Computed values

[GGA-PBEsol] supported Al_6 cluster on a single layer of MoSe2, lowest-energy isomer identified, without surface reaction (remark: the same calculation in r2SCAN+rVV10 missed its lab check): binding energy per atom against isolated adatoms (positive if bound) = 0.98 eV, energy to detach one atom as an isolated adatom = 1.96 eV, energy per atom relative to the bulk metal = 1.28 eV, binding energy per atom against free atoms (positive if bound) = 2.52 eV, energy to split into adsorbed clusters of 4 and 2 atoms = 2.54 eV, energy to split into adsorbed clusters of 3 and 3 atoms = 3.44 eV
[r²SCAN-D4/SMD//B3LYP-D4] aqueous Ge–Ge hydrolysis of the germanium model cluster GeH2(GeH3)–GeH3, 4 additional explicit water molecules, pure water, direct pathway without an adduct (remark: this method missed its lab check): Gibbs energy of the reactant complex relative to the separated reactants (25 °C) = 21.1 kJ/mol, Gibbs energy of the first transition state relative to the separated reactants (Ge-O forms, Ge-Ge breaks and 2 H transfers, 25 °C) = 160.5 kJ/mol, Gibbs energy of the intermediate relative to the separated reactants (with the bond broken and a new group on the center, 25 °C) = 154.6 kJ/mol, Gibbs energy of the product complex relative to the separated reactants (25 °C) = 43.7 kJ/mol
[r²SCAN] Al3Sc in Pm-3m, Os migration by the vacancy mechanism, on Al's site, paired with a vacancy of Al, rich limits set by the pure elements or spontaneous vacancies, ignoring other compounds (remark: this method missed its lab check; diffusion in real samples may be far faster): activation energy of diffusion with equilibrium vacancies (Al-rich) = 3.86 eV, activation energy of diffusion with equilibrium vacancies (Sc-rich) = 3.21 eV
[r²SCAN with HSE06 band edges + a polaron self-interaction correction] ordered AlSb0.125As0.875 in F-43m, #216, Ag_{Al}, ordered alloy, 16e site, 4 As neighbours at a mean 2.48 Å, pure elements as reservoirs (remark: not checked against measurements): formation energy with Fermi level in mid gap = 2.65 eV, most stable charge with Fermi level in mid gap = -1 e
[LAK on r²SCAN geometries] amorphous gallium-zinc oxide (1:5 Ga:Zn), O atom (bonded to 4 Zn; 2.77 Å from the defect) at interstitial H (charge -1; as a hydroxyl; nearest metals Zn at 2.2 Å, Zn at 2.4 Å, Zn at 2.4 Å, Zn at 2.4 Å and Zn at 2.8 Å) (remark: such values missed their lab check; a learned potential made the glass; it may ionize in a larger cell; metals trap two of the electrons, and in HSE06 such forms are almost never as stable as charge +1; includes a lasting rearrangement of the glass; the sign means little, as η is near 1): quadrupole coupling C_Q of ¹⁷O = 1.39 MHz
[r²SCAN+rVV10] antipolar orthorhombic Pbca ZrO2 with a lanthanum cation fraction of 6.25% and a compensating oxygen-vacancy concentration of 1.56% of O sites, lattice-matched to the polar phase's (001) plane under +1% biaxial strain, own minimum-energy orientation, cation disorder from a single Zr30La2O63 SQS: effective coordination number of La = 6.5, mean bond length of La = 2.397 Å, effective coordination number of Zr = 6.7, mean bond length of Zr = 2.153 Å, effective coordination number of O = 3.4, mean bond length of O = 2.157 Å
[RPBE-D3//r²SCAN+rVV10] EtSH adsorbed on zinc-blende ZnS(110), with one H2S for each top Zn, a third of them split into SH and H, 0.82 intact molecules per nm² (remark: not checked against measurements; at best metastable, as a reacted form is lower in r2SCAN+rVV10): adsorption energy (negative if bound) = -0.37 eV
[transition-state theory on r²SCAN+rVV10] glassy Nb2O5, one N2 molecule, at one cell's bottleneck, in a ring of 5 Nb and 5 O atoms, centred 1.98 Å from the nearest atom of the undisturbed glass, closest contact N to O 2.29 Å (remark: not checked against measurements; a learned potential made the glass; bonds of the glass change; uncertain by an order of magnitude or more; a real film may be far more permeable): log10 of the permeability in mol/(m s Pa) (that cell's, dilute gas, 25 °C) = -60.7, log10 of the permeability in mol/(m s Pa) (that cell's, dilute gas, 200 °C) = -44.1, log10 of the permeability in mol/(m s Pa) (that cell's, dilute gas, 400 °C) = -35.6
[binary-encounter-Bethe (BEB) theory on G0W0 levels//ωB97X-D3(BJ)] gaseous SiFI2, name: fluorodiiodosilyl radical (remark: this method missed its lab check): peak total electron-impact ionization cross section = 14.6 Å²
[optB88-vdW//rev-vdW-DF2] bond scission in Ta(CH3)3Cl2* to give Ta(CH3)2Cl2* and CH3* on Si-terminated TaSi2(10-12) with a pre-existing I adlayer of 6.5 atoms per nm², slab cell with a surface area of 1.53 nm² (remark: the same calculation in rev-vdW-DF2 missed its lab check on clean surfaces' barriers; the surface itself rearranges; an adsorbed state may be short-lived; the layer rearranges into a higher form than its reference, and a lower one may exist; the search may have missed a lower arrangement of the layer; only an estimate, as no saddle converged): activation barrier from the adsorbed reactant = 1.90 eV
[DD-RSH-CAM] ordered inverse spinel Zn2SnO4 in P4_122, #91, N_{i} (remark: a lower state may be missing; a further charge may be stable; a charge may not be stable; this method missed its lab check): lowest stable charge = -1 e
[HISS] argutite (GeO2), v_{O}, total spin moment of 0 μB in the +2 charge state and 1 μB in the +1 charge state (remark: one charge is never the lowest (negative U); such values missed their lab check): vertical photoionization energy (electron release from charge +1) = 2.98 eV, vertical emission energy if radiative (hole capture at charge +1) = 2.06 eV
[RPBE] diffusion of the interstitial C along the Σ5 (210)[001] symmetric tilt grain boundary in fluorite NiSi2 (remark: not checked against measurements): migration barrier (along [001]) = 1.90 eV, migration barrier (along [1-20]) = 1.90 eV, migration barrier in the easiest direction minus the bulk's = 1.45 eV, migration barrier in the easiest direction minus the bulk's, plus the segregation energy = -1.00 eV
[HSE] diamond cubic Si in Fd-3m, Au on Si's site next to interstitial Li, charge 0, spin 1, about C3v symmetry, nucleus: Si with 3 Si at 2.33 Å and 1 Au at 2.36 Å, 2.36 Å from the atom with the most spin (remark: the ground state is unsure): net spin on the atom (in its Voronoi cell) = 0.018 electrons, net s spin on the atom (in its PAW sphere) = -0.004 electrons, net p spin on the atom (in its PAW sphere) = -0.004 electrons, net d spin on the atom (in its PAW sphere) = 0.008 electrons
[optB86b-vdW on r²SCAN geometries] TiTaN2 in I4_1/amd, #141, Pd diffusion by exchange with a vacancy, ordered compound, not a random alloy, X_N–V_N pair (X = migrating atom) (remark: not checked against measurements): solute-vacancy binding energy (positive if they attract) = 0.51 eV
[PBEsol + harmonic transition-state theory on rescaled r²SCAN geometries and vibrations] Hf in P63/mmc, Cl migration by the interstitial mechanism, in the slowest direction, along [001] (remark: not checked against measurements): log10 of the diffusivity in m²/s (100 °C) = -33.9, log10 of the diffusivity in m²/s (400 °C) = -21.4, log10 of the diffusivity in m²/s (800 °C) = -15.7, activation energy of diffusion (Arrhenius slope at 400 °C) = 2.06 eV, log10 of the diffusion prefactor D0 in m²/s (400 °C) = -6.0
[DD-r²SCAN] wurtzite GaN, v_{Ga}–Fe_{Ga} pair, total spin moment of 5 μB in the -1 charge state and 6 μB in the -2 charge state (remark: may be a broken-symmetry spin state; the spin is unsure; such values missed their lab check): relaxation energy (charge -1, from the geometry of charge -2) = 0.48 eV, Huang Rhys factor (charge -1, from the geometry of charge -2) = 9.9, effective phonon energy (charge -1, along the -1/-2 configuration coordinate) = 41 meV, relaxation energy (charge -2, from the geometry of charge -1) = 0.51 eV, Huang Rhys factor (charge -2, from the geometry of charge -1) = 10, effective phonon energy (charge -2, along the -1/-2 configuration coordinate) = 43 meV
[HSE] substitutional nitrogen (N_O) with additional hydrogen near the a-SiO2/a-InGaZnO4 heterointerface, depth in a-InGaZnO4 = 1.1 Å, relative to interface 2 (remark: one site in one model; the passivant doesn't stay bonded at the defect; includes a wider rearrangement of the stack; an unsure charge correction; this method missed its lab check): transition level above valence band of amorphous InGaZnO4 (+6/0) = 1.46 eV
[HSE06-D3(BJ)//r²SCAN+rVV10] (10-10) LaCl3, reaction La* + 3 Cl* + H(Me2amd)(g) → La vacancy + LaCl2(Me2amd)(g) + HCl(g) (Me2amd = N,N'-dimethylacetamidinate) at a top La atom (originally bonded to 8 Cl), 1.96 nm² slab cell (remark: r2SCAN+rVV10 missed its lab check on which materials etch): overall reaction energy per atom removed = 5.22 eV
[r²SCAN molecular dynamics] HF-modified Ge(100) (3.1 HF nm⁻² added to the bare p(2×2) buckled-dimer surface), recoil ejection of F from the surface, T = 0 K, cell area A = 1.28 nm², E_recoil = 5.242 eV, outward and ⊥ surface, outermost F bound to 1 surface Ge, single trajectory: force pulling the F back (at 7.74 fs) = 3.20 eV/Å, force pulling the F back (at 16.64 fs) = 2.38 eV/Å, force pulling the F back (at 27.14 fs) = 1.37 eV/Å, force pulling the F back (at 40.64 fs) = 0.73 eV/Å, force pulling the F back (at 57.14 fs) = 0.39 eV/Å
[harmonic transition-state theory on RPBE//rev-vdW-DF2] reaction Pt(CH3)3(Cp)* → Pt(cyclo[CCHCHCHCH])(CH3)3* + H* on Si-terminated PtSi(011) (axes b < a < c) precovered with 3.8 N(CH3)2 per nm², slab cell with a surface area of 1.58 nm² (remark: may be too fast, as any rise to the separated fragments isn't counted): log10 of the reaction probability per collision from the gas (300 °C, if the layer doesn't block it) = -27.5
[r²SCAN] Au at the Σ19 (116) symmetric tilt grain boundary about [1-10] in bcc Mo, replacing Mo at the most compressed boundary site, coverage of one solute atom per 0.61 nm² (remark: this method missed its lab check): segregation energy from a substitutional site in bulk Mo (negative if bound) = -1.03 eV
[PBEsol on r²SCAN geometries] NbAl3 in I4/mmm, #139, Fe diffusion by exchange with a vacancy, on the Al sublattice, in a pair with one Al vacancy (remark: not checked against measurements; activation energies built on it missed their lab check): migration barrier (within the (001) plane) = 1.14 eV, upper bound on the migration barrier (in all three dimensions) = 1.25 eV, top of the highest hop in which the guest moves (above the lowest guest-vacancy pair) = 1.14 eV
[r²SCAN+rVV10] bare wurtzite ZnO(10-10), N atom (in C4H12NSi; bonded to 2 C and Si, and to Zn of the surface) of the adsorbed product of the step SiH2(NEt2)2 → SiH2(NEt2)* + NEt2*, coverage 0.75 per nm² (remark: the product may have lower forms): shortest bond length N-C = 1.49 Å, longest bond length N-C = 1.50 Å, bond length N-Si = 1.78 Å, bond length N-Zn (to the surface) = 2.11 Å, height above the adsorbate-free surface's top heavy atom = 1.8 Å